DFT results

1. Zr6CoSe2 (space group P-62m): DFT (r2SCAN) E_f -0.78 eV/atom
2. PtNiW2 (space group Pmmm): r2SCAN-L E_f -0.02 eV/atom
3. VAg2PO6 (space group C2/m): vdW-DF-cx (remark: doubtful: it includes the strain energy of another functional's geometry) E_f -1.76 eV/atom
4. BaSb4O6 (space group P4/mmm): DFT (r2SCAN) E_f -1.39 eV/atom
5. U2Ir2In (space group P4/mbm): DFT (r2SCAN) (remark: doubtful) E_f -0.62 eV/atom
6. Mo5Ag3 (space group C2/m): PET-OMat-S (machine-learned potential) E_f 0.51 eV/atom
7. ZrHfC2 (space group P4/mmm): TPSS E_f -1.08 eV/atom
8. NbW6Ta (space group P4/mmm): rev-vdW-DF2 E_f -0.08 eV/atom
9. PdBa2O3 (space group Immm): vdW-DF-cx (remark: doubtful: it includes the strain energy of another functional's geometry) E_f -2.18 eV/atom
10. Ti3MoC4 (space group I4/mmm): RPA@r2SCAN E_f -0.72 eV/atom
11. Sc4SiSe3 (space group Cmmm): DFT (LDA) (remark: doubtful: it includes the strain energy of another functional's geometry) E_f -1.56 eV/atom
12. Ga3Fe2 (space group P-3m1): MACE-MPA-0 (machine-learned potential) E_f -0.14 eV/atom
13. TiAg2K2S4 (space group P1): DFT (PBEsol) E_f -0.89 eV/atom
14. WTa4Te10 (space group R3m): rVV10 E_f -0.18 eV/atom
15. Po3Bi2 (space group R-3m): PET-MAD-S 1.6+D3(BJ) (machine-learned potential) E_f -0.10 eV/atom
16. Al4Ga2InSc3N10 (space group C2): DFT (PBEsol) E_f -1.19 eV/atom
17. Ti2Hf5N3 (space group R-3m): N12 E_f -1.00 eV/atom
18. TaLiO2 (space group P3m1), ordered, space group P3m1, 25% unlike pairs: MACE-MPA-0 (machine-learned potential) E_f -1.94 eV/atom
19. C2H6Cd (space group P2_1/c): r2SCAN+SOC (remark: doubtful: it includes the strain energy of another functional's geometry) E_f -0.05 eV/atom
20. BiNiO3 (space group Pm-3m): DFT (r2SCAN) E_f -1.03 eV/atom
21. PdCo3 (space group P-6m2): RPA@PBEsol (remark: doubtful: it includes the strain energy of another functional's geometry) E_f 0.03 eV/atom
22. Co6Mn3CrNb2 (space group C2/m): DFT (r2SCAN) E_f -0.14 eV/atom
23. BaBiSbO6 (space group P312): hybrid DFT (HSE06) E_f -1.67 eV/atom
24. PbO2 (space group I4_1/amd): DFT (LDA) E_f -1.09 eV/atom [measured: PbO2 (plattnerite, P42/mnm): formation enthalpy = -66 kcal/mol]
25. In2Ag2Te3Se (space group Pc): DFT (r2SCAN) E_f -0.41 eV/atom
26. HfGe2Si3N8 (space group Pm): MACE-MPA-0 (machine-learned potential) E_f -0.81 eV/atom
27. BaHfBi2O8 (space group C2/m): LAK (remark: doubtful: it includes the strain energy of another functional's geometry) E_f -1.92 eV/atom
28. AuEuP (space group I-4m2): DFT (PBEsol) E_f -0.94 eV/atom
29. GaInZr4 (space group C2/m): DFT (PBEsol) E_f -0.34 eV/atom
30. AlIn3P2As2 (space group Cm): SevenNet-0 (machine-learned potential) E_f -0.30 eV/atom
31. Nb2SiSTe (space group P3m1): HSE06+D3(BJ) (remark: doubtful: it includes the strain energy of another functional's geometry) E_f -0.62 eV/atom
32. Cd6Se4TeS (space group C222): SevenNet-l3i5 (machine-learned potential) E_f -0.60 eV/atom